First-principles data

With PBE0-D3(BJ)//ωB97X-D3(BJ), we obtain for the gas-phase dissociative ionization e⁻ + ZnH(OEt) → ZnH + OEt⁺ (rearranged) + 2 e⁻ (remark: not checked against measurements) a reaction threshold energy from thermochemistry at 0 K of 9.88 eV. With CCSD(T)//ωB97X-D3(BJ), we obtain for the ionizing collision of an electron with a free MoClBr molecule producing MoCl + Br⁺ + 2e (remark: not checked against measurements) a reaction threshold energy from thermochemistry at 0 K of 14.99 eV. With B2GP-PLYP-D3(BJ)//ωB97X-D3(BJ), we obtain for the ionizing collision of an electron with a free InH₃(OH₂) molecule producing InH₂(OH₂) + H⁺ + 2e (remark: not checked against measurements) a reaction threshold energy from thermochemistry at 0 K of 16.61 eV. Calculations on the gas-phase dissociative ionization e⁻ + Mg(NMe2) → Mg + NMe2⁺ + 2 e⁻ with ωB97M-V//ωB97X-D3(BJ) (remark: not checked against measurements; unsure, as CCSD(T) disagrees; a ground state's spin is unsure; the ion is taken intact, though it has a lower isomer) yield a reaction threshold energy from thermochemistry at 0 K of 9.85 eV. With ωB97M-V//ωB97X-D3(BJ), we obtain for the ionizing collision of an electron with a free Ir(O)H₂ molecule producing IrH₂ + O⁺ + 2e (remark: not checked against measurements) a reaction threshold energy from thermochemistry at 0 K of 18.20 eV. With B2GP-PLYP-D3(BJ)//ωB97X-D3(BJ), we obtain for the gas-phase dissociative electron attachment e⁻ + BCl2(NHtBu) → BCl2⁻ + NHtBu (remark: not checked against measurements) a reaction threshold energy from thermochemistry at 0 K of 4.32 eV. With PBE0-D3(BJ)//ωB97X-D3(BJ), we obtain for the gas-phase dissociative ionization e⁻ + HfCpBr3 → HfBr3 + Cp⁺ + 2 e⁻ (remark: not checked against measurements) a reaction threshold energy from thermochemistry at 0 K of 12.74 eV. With PBE0-D3(BJ)//ωB97X-D3(BJ), we obtain for the gas-phase dissociative electron attachment e⁻ + PEt2 → PEt⁻ + C2H5 (remark: not checked against measurements) a reaction threshold energy from thermochemistry at 0 K of 2.06 eV. With ωB97M-V//ωB97X-D3(BJ), we obtain for dissociative electron attachment to gas-phase SiH₃I yielding I⁻ and SiH₃ (remark: not checked against measurements) a reaction threshold energy from thermochemistry at 0 K of 0.18 eV. Calculations on the gas-phase dissociative electron attachment e⁻ + RuI2(CO)4 → RuI2(CO)3⁻ + CO with B2GP-PLYP-D3(BJ)//ωB97X-D3(BJ) (remark: not checked against measurements) yield a reaction threshold energy from thermochemistry at 0 K of -1.63 eV. Calculations on the gas-phase dissociative electron attachment e⁻ + NiPr2 → NiPr⁻ + iPr (parent molecule: diisopropylaminyl radical) with r²SCAN-D4//ωB97X-D3(BJ) (remark: not checked against measurements) yield a reaction threshold energy from thermochemistry at 0 K of 2.51 eV. Calculations on the gas-phase dissociative electron attachment e⁻ + MoO2Cl2(NMe3) → MoO2Cl(NMe3) + Cl⁻ with r²SCAN-D4//ωB97X-D3(BJ) (remark: not checked against measurements) yield a reaction threshold energy from thermochemistry at 0 K of -0.02 eV. With ωB97M-V//ωB97X-D3(BJ), we obtain for dissociative electron attachment to gas-phase AuCl(CO) yielding Au(CO)⁻ + Cl (remark: not checked against measurements; unsure, as CCSD(T) disagrees) a reaction threshold energy from thermochemistry at 0 K of 3.14 eV. Calculations on dissociative electron capture by Y(SH) to form Y + SH⁻ in the gas phase with B2GP-PLYP-D3(BJ)//ωB97X-D3(BJ) (remark: not checked against measurements; an atom's spin-orbit lowering may be too small) yield a reaction threshold energy from thermochemistry at 0 K of 1.79 eV. Calculations on the gas-phase dissociative electron attachment e⁻ + SiMe(OH)3 → Si(OH)3 + CH3⁻ with ωB97M-V//ωB97X-D3(BJ) (remark: not checked against measurements) yield a reaction threshold energy from thermochemistry at 0 K of 4.16 eV. With CCSD(T)//ωB97X-D3(BJ), we obtain for the gas-phase dissociative electron attachment e⁻ + ZnEtF → ZnF + C2H5⁻ (remark: not checked against measurements) a reaction threshold energy from thermochemistry at 0 K of 3.36 eV.